The reaction N-H* + MoCl5 → N-MoCl4* + HCl at a full inhibitor layer of acetylacetone (enol) (bound by Hacac + NH2* → C5H7O2* + NH3; 3.4 per nm²) on amorphous Si₃N₄ surface with 4.3 NH₂ nm⁻² and 4.3 NH nm⁻² (1.16 nm² supercell, gas pressure 10 Pa) was studied in transition-state theory on r2SCAN+rVV10 (remark: not checked against measurements; from a constrained structure, not a true saddle; its edge-sharing tetrahedra may be unusually reactive; one patch of a glass that a learned potential made; the slab has a lower form; with estimated vibrations), where its log10 of the prefactor of the reaction from the adsorbed state in s⁻¹ at 400 °C equals 13.2 and its log10 k_fwd (k_fwd in s⁻¹, adsorbed reactant) at 400 °C equals -34.3. Within transition-state theory on r2SCAN+rVV10, the reaction Ru(C6H6)(chd) → Ru(chd)* + C6H6* (Ru(C6H6)(chd) = (benzene)(1,3-cyclohexadiene)ruthenium) on bare (0001) face of ruthenium (1.01 nm² supercell, gas pressure 10 Pa) (remark: this method missed its lab check on sticking probabilities; a higher saddle may lie on the way; crowded by its periodic images; the adsorbed molecule has a nearly broken bond; the saddle covers only part of the step; with estimated vibrations) is found to have a log10 of the prefactor of the reaction from the adsorbed state in s⁻¹ at 250 °C of 13.9 and a log10 k_fwd (k_fwd in s⁻¹, adsorbed reactant) at 250 °C of 4.7. Within transition-state theory on r2SCAN+rVV10, the reaction Ru(EtCp)2 → Ru(EtCp)* + EtCp* (Ru(EtCp)2 = bis(ethylcyclopentadienyl)ruthenium) at a full inhibitor layer of butylphosphonic acid (bound by BuPO3H2 → PC4H10O3* + ½ H2; 5.9 per nm²) on bare (110) face of molybdenum (1.54 nm² supercell, gas pressure 10 Pa) (remark: not checked against measurements; a structure isn't fully relaxed; a surface atom is drawn up, over an unknown barrier; from a constrained structure, not a true saddle; its electronic state is in doubt; with estimated vibrations) is found to have a log10 of the prefactor of the reaction from the adsorbed state in s⁻¹ at 250 °C of 12.9 and a log10 k_fwd (k_fwd in s⁻¹, adsorbed reactant) at 250 °C of -76.1. Within transition-state theory on r2SCAN+rVV10, the reaction SiH3(NiPr2) → SiH2(NiPr2)* + H* (SiH3(NiPr2) = (diisopropylamino)silane) at a full inhibitor layer of butanethiol (bound by BuSH → C4H9* + S* + ½ H2; 2.7 per nm²), less one molecule per cell, on bare (110) face of tungsten (1.48 nm² supercell, gas pressure 10 Pa) (remark: not checked against measurements; from a constrained structure, not a true saddle; with estimated vibrations) is found to have a log10 of the prefactor of the reaction from the adsorbed state in s⁻¹ at 250 °C of 13.1 and a log10 k_fwd (k_fwd in s⁻¹, adsorbed reactant) at 250 °C of 11.7. The reaction [C7H5O2]* + Ru(tmm)(CO)3 → [C7H5O2]Ru(tmm)(CO)2* + CO (Ru(tmm)(CO)3 = tricarbonyl(trimethylenemethane)ruthenium) at a full inhibitor layer of benzoic acid (bound by PhCOOH + OH* → C7H5O2* + H2O; 0.7 per nm²) on methylated amorphous SiO2 (a model of SiOCH), with 2.8 Si-CH3 and 1.4 OH per nm² (1.45 nm² cell, gas at 10 Pa) was studied in transition-state theory on r2SCAN+rVV10 (remark: not checked against measurements; an unconfirmed saddle; one patch of a glass that a learned potential made; the slab may have a lower form; with estimated vibrations), where its log10 of the prefactor of the reaction from the adsorbed state in s⁻¹ at 250 °C equals 13.1 and its log10 k_fwd (k_fwd in s⁻¹, adsorbed reactant) at 250 °C equals -5.5. The reaction O-[C3H9Si]* + Hf(MeCp)2Me2 → O-Hf(MeCp)2Me* + [C3H9Si]Me (Hf(MeCp)2Me2 = dimethylbis(methylcyclopentadienyl)hafnium) at a full inhibitor layer of (dimethylamino)trimethylsilane (bound by SiMe3(NMe2) + H* → SiC3H9* + C2H7N; 2.5 per nm²) on amorphous HfO2 with 6.7 OH per nm² (1.19 nm² cell, gas at 10 Pa) was studied in transition-state theory on r2SCAN+rVV10 (remark: not checked against measurements; from a constrained structure, not a true saddle; one patch of a glass that a learned potential made; with estimated vibrations), where its log10 of the prefactor of the reaction from the adsorbed state in s⁻¹ at 250 °C equals 11.3 and its log10 k_fwd (k_fwd in s⁻¹, adsorbed reactant) at 250 °C equals -24.6. The reaction HfCp(NMe2)3 → Hf(C5H5)(NMe2)2* + NMe2* (HfCp(NMe2)3 = (cyclopentadienyl)tris(dimethylamido)hafnium) at a full inhibitor layer of HCOOH (bound by HCOOH → CHO2* + ½ H2; 6.7 per nm²), less one molecule per cell, on bare (111) face of copper (1.48 nm² supercell, gas pressure 10 Pa) was studied in transition-state theory on r2SCAN+rVV10 (remark: not checked against measurements; the inhibitors move aside, over an unknown barrier; with estimated vibrations), where its log10 of the prefactor of the reaction from the adsorbed state in s⁻¹ at 250 °C equals 10.2 and its log10 k_fwd (k_fwd in s⁻¹, adsorbed reactant) at 250 °C equals 3.8. Within transition-state theory on r2SCAN+rVV10, the reaction Si-H* + PCl3 → Si-PCl2* + HCl on (110) face of silicon in which every outermost atom carries one hydrogen atom (1.25 nm² supercell, gas pressure 10 Pa) (remark: this method missed its lab check on sticking probabilities; with estimated vibrations) is found to have a log10 of the prefactor of the reaction from the adsorbed state in s⁻¹ at 250 °C of 12.6 and a log10 k_fwd (k_fwd in s⁻¹, adsorbed reactant) at 250 °C of -6.3. The reaction [C2H3O2]* + TiCl4 → Cl* + [C2H3O2]TiCl3* at a full inhibitor layer of acetic acid (bound by AcOH + OH* → C2H3O2* + H2O; 4.1 per nm²), less one molecule per cell, on amorphous TiO₂ with 4.1 OH/nm² (1.46 nm² supercell, gas pressure 10 Pa) was studied in transition-state theory on r2SCAN+rVV10 (remark: not checked against measurements; one patch of a glass that a learned potential made; with estimated vibrations), where its log10 of the prefactor of the reaction from the adsorbed state in s⁻¹ at 250 °C equals 13.1 and its log10 k_fwd (k_fwd in s⁻¹, adsorbed reactant) at 250 °C equals 2.1. The reaction HfCpCl3 → Hf(C5H5)Cl2* + Cl* (with one of the surface's OH pulled off it and onto the Hf, so that the unit has no bond to the surface; HfCpCl3 = trichloro(cyclopentadienyl)hafnium) on Cu2O(100) with 5.6 bridging OH per nm² (a model of copper's native oxide) (1.43 nm² cell, gas at 10 Pa) was studied in transition-state theory on r2SCAN+rVV10 (remark: this method missed its lab check on sticking probabilities; an approximate top, which may be no true saddle; includes a rearrangement of the surface; with estimated vibrations), where its log10 of the prefactor of the reaction from the adsorbed state in s⁻¹ at 250 °C equals 12.5 and its log10 k_fwd (k_fwd in s⁻¹, adsorbed reactant) at 250 °C equals 11.3. Within transition-state theory on r2SCAN+rVV10, the reaction [C4H7O]* + Mo(NtBu)2(NMe2)2 → NMe2* + [C4H7O]Mo(NtBu)2(NMe2)* (Mo(NtBu)2(NMe2)2 = bis(tert-butylimido)bis(dimethylamido)molybdenum) at a full inhibitor layer of butanal (bound by butanal → C4H7O* + ½ H2; 5.6 per nm²) on TiN (100), bare (1.78 nm² supercell, gas pressure 10 Pa) (remark: not checked against measurements; from a constrained structure, not a true saddle; its electronic state is in doubt; with estimated vibrations) is found to have a log10 of the prefactor of the reaction from the adsorbed state in s⁻¹ at 250 °C of 8.6 and a log10 k_fwd (k_fwd in s⁻¹, adsorbed reactant) at 250 °C of -45.8. Within transition-state theory on r2SCAN+rVV10, the reaction [C6H6N]* + AlMe2(OiPr) → Me* + [C6H6N]AlMe(OiPr) (AlMe2(OiPr) = isopropoxodimethylaluminium) at a full inhibitor layer of aniline (bound by aniline + OH* → C6H6N* + H2O; 4.5 per nm²) on amorphous Al₂O₃ with 7.2 OH/nm² (1.11 nm² supercell, gas pressure 10 Pa) (remark: not checked against measurements; a higher saddle may lie on the way; an unconfirmed saddle; one patch of a glass that a learned potential made; the slab has a lower form; with estimated vibrations) is found to have a log10 of the prefactor of the reaction from the adsorbed state in s⁻¹ at 250 °C of 8.4 and a log10 k_fwd (k_fwd in s⁻¹, adsorbed reactant) at 250 °C of -18.0.